Calculations on Sn2Ge5Si (P3m1) (+1.5% uniaxial strain along [0001]) with r2SCAN yield a mean atomic volume of 26 Å³ per atom.
Calculations on tetragonal BaCa₄Cd (#123) (ε_biax = +3% in the (001) plane) with PET-OMAD-S (machine-learned potential) yield a mean atomic volume of 39 Å³ per atom.
Calculations on Ga2PSb (R3m) (-2.4% biaxial strain in the (0001) plane) with LDA yield a mean atomic volume of 23 Å³ per atom.
With r2SCAN, we obtain for rhombohedral RbAg₂RhF₆ (#148) (ε_biax = +1.6% in the (112̄0) plane) a mean atomic volume of 17 Å³ per atom.